interstitial H at the Σ9 (221)[1-10] symmetric tilt grain boundary in diamond-cubic Si, charge -1, one solute atom per 1.33 nm² by DD-PBE0 (remark: not checked against measurements; no finite-size charge correction; its zero is rough, as the thin grains aren't like the bulk) → min E_seg vs. interstitial solute in bulk Si (E_seg < 0: segregation favored) -0.19 eV
hydroxylated α-Al2O3(0001), with 15.3 bridging OH per nm², C atom (in a molecule with no bond to the surface; bonded to 3 C and Ru; one of 3 alike) of intact adsorbed (2,4-dimethylpentadienyl)(ethylcyclopentadienyl)ruthenium, coverage 0.73 per nm² by PBEsol ΔSCF on r²SCAN+rVV10 geometries (remark: not checked against measurements) → core-level C 1s binding-energy shift (relative to C bonded to 3 C and Ru in gaseous Ru(EtCp)(dmpd), a mean over 3 such atoms) -0.82 eV
hydroxylated hexagonal La2O3(0001), with 10.0 OH per nm², O atom (bonded to H and C, and to La of the surface; donating an H bond to O) of intact adsorbed HCOOH, coverage 0.83 per nm² by r²SCAN on r²SCAN+rVV10 geometries (remark: one of several forms of this termination; the surface is metastable, as it has a lower form; at best metastable, as a reacted form is lower; a bond of the surface opens; a little less sure, as it converged slowly) → final-state Bader charge of O, including the core-hole charge -0.77 e, adsorbate's uptake of Bader electrons in response to core ionisation (overstates the charge transfer) 0.28
tetragonal IrO2 [P42/mnm], migration of the In interstitial by r²SCAN (remark: not checked against measurements; a structure wasn't relaxed in its final electronic state; too small to resolve in some methods) → migration energy along [001] 0.08 eV, migration barrier in all three dimensions 1.41 eV
baddeleyite-type HfO2, Li in an interstitial position complexed with a Sc-on-Hf substitution, ground-state configuration in each charge state by HSE (remark: the supercell may bias an open shell's anisotropy; not checked against measurements) → change in defect formation energy at -1.5% volumetric strain under hydrostatic deformation, charge state +1, Fermi level at the VBM 28 meV, change in defect formation energy at +1.5% volumetric strain under hydrostatic deformation, charge state +1, Fermi level at the VBM -48 meV, E_form(ε_biax = -2%) − E_form(ε_biax = 0), (001) plane, q = +1, EF = EV 35 meV, E_form(ε_biax = +2%) − E_form(ε_biax = 0), (001) plane, q = +1, EF = EV -75 meV, ΔEf (q = +1, EF = E_VBM) at -1% strain under uniaxial stress along [100] 9 meV, ΔEf (q = +1, EF = E_VBM) at +1% strain under uniaxial stress along [100] -13 meV
bare Co(0001), band of the antisymmetric Mo-Cl stretch of Cl bonded to Co and Mo (one mode per cell) at the reacting site after the step MoCl5 → MoCl4* + Cl*, 0.8 nm² cell by GGA-PBEsol (remark: not checked against measurements; the product may have lower forms) → infrared band strength per cell for out-of-plane polarisation 0.4 km/mol
SiHCl3 adsorbed on Si-terminated NiSi2(111) precovered with 5.2 CH2CHCH2 per nm², 1.15 nm² cell by optB88-vdW//rev-vdW-DF2 (remark: the same calculation in rev-vdW-DF2 missed its lab check on clean surfaces; the surface itself rearranges; the layer has a lower arrangement that the search missed; the search may have missed a lower arrangement of the layer) → adsorbate binding energy (negative = attractive) -0.52 eV, change in adsorbate binding energy from the clean surface (positive = weakened, negative = strengthened) -0.02 eV
reaction Mo(CH2CHCH2)Cp(CO)2* → Mo(cyclo[CCHCHCHCH])(CH2CHCH2)(CO)2* + H* on Mo(110) precovered with 11.4 O per nm², lateral cell area: 1.75 nm² by harmonic transition-state theory on r²SCAN+rVV10//rev-vdW-DF2 (remark: the same calculation in rev-vdW-DF2 missed its lab check on clean surfaces' barriers; the layer has a lower arrangement that the search missed; the layer rearranges into a higher form than its reference, and a lower one may exist; may be too fast, as any rise to the separated fragments isn't counted) → log10 of the probability of reaction per impinging gas molecule at 300 °C, provided the layer does not block it -6.4